CoMo3 (Immm) (+0.5% uniaxial strain along [001]) was studied in HSE06 hybrid DFT, where its density of states within about 0.2 eV of the Fermi energy equals 0.525 states/eV per atom, its electron spin polarization in an energy window around E_F equals 1.32 % and its highest spin magnetic moment among all atomic sites equals 2.128 μ_B.
Within r2SCAN meta-GGA, ScZrN (P3m1) is found to have a density of states within about 0.2 eV of the Fermi energy of 0.652 states/eV per atom, a mean Fermi speed of 2.652 10⁵ m/s, a Drude ħω_p (rms average over x, y and z) of 2.930 eV, an in-plane Drude plasma frequency of 3.228 eV, an unscreened plasma frequency along c of 2.216 eV and a bulk resistivity × MFP, directional mean of 19.52 10⁻¹⁶ Ω m².
TiAu4Ag (C2/m) was studied in HSE06 hybrid DFT (remark: doubtful: the cells may differ in a second way, such as a distortion that only some of them made, so their differences needn't come from the stated change), where its density of states within about 0.2 eV of the Fermi energy equals 0.421 states/eV per atom.
Within MS0, Pb5Si3 (Cm) is found to have a density of states within about 0.2 eV of the Fermi energy of 0.143 states/eV per atom.
Ti4ZrRh (P4/mmm) (on the lattice of Hf4ZrRh) was studied in PBEsol+SOC, where its density of states within about 0.2 eV of the Fermi energy equals 1.315 states/eV per atom.
Within DFT (PBEsol), YSc2InN (P4/mmm) (+1.5% uniaxial strain along [110], other dimensions held) is found to have a density of states within about 0.2 eV of the Fermi energy of 0.464 states/eV per atom, a strain energy of 2.966 meV atom⁻¹ and an applied uniaxial stress (σ > 0 for tension) of 3.309 GPa.
Within BLYP, HfPtCu2 (P4/mmm) is found to have a density of states within about 0.2 eV of the Fermi energy of 1.024 states/eV per atom.
Within r2SCAN meta-GGA, YTaAl4 (F-43m) is found to have a density of states within about 0.2 eV of the Fermi energy of 0.275 states/eV per atom.
Within LDA (VWN), MoCu (Pmma) is found to have a density of states within about 0.2 eV of the Fermi energy of 0.733 states/eV per atom and a mean Fermi speed of 3.907 10⁵ m/s.
Mg2Ga (P63/mmc) was studied in HSE06 hybrid DFT, where its density of states within about 0.2 eV of the Fermi energy equals 0.348 states/eV per atom.
Within DFT-LDA, NbCr3 (Immm) (on the lattice of VCr3) is found to have a density of states within about 0.2 eV of the Fermi energy of 0.594 states/eV per atom and a mean Fermi speed of 5.529 10⁵ m/s.
Zr3SiSe (Cmcm) (+2.4% biaxial strain in the (001) plane) was studied in rSCAN, where its density of states within about 0.2 eV of the Fermi energy equals 0.603 states/eV per atom.